Computed values

Compound; Space group; Theory; Formation energy [eV/atom]
Al3BiTe2; I4/mmm; PET-OMAD-S (machine-learned potential); -0.11